GGA-PBEsol gives W₃AlC₂ (P6₃/mmc) a density of states within about 0.4 eV of the Fermi energy of 0.648 states/eV per atom.
PW91 predicts that ScRh₆C₂S₂ (Pm) has a density of states within about 0.4 eV of the Fermi energy of 0.580 states/eV per atom.
DFT-LDA gives V₂GaO₄ (Fd3̄m) (+2% biaxial strain in the (110) plane, other dimensions held) a density of states within about 0.4 eV of the Fermi energy of 0.710 states/eV per atom, a ΔE vs. the undeformed cell of 12.12 meV atom⁻¹ and an average in-plane stress (σ_xx + σ_yy)/2 (tensile > 0) of 9.956 GPa.
GGA-PBEsol gives LiV₂O₄ (P2₁/m) a density of states within about 0.4 eV of the Fermi energy of 0.519 states/eV per atom, a spin polarisation near the Fermi level of 84.16 % and a highest spin magnetic moment among all atomic sites of 1.237 μ_B.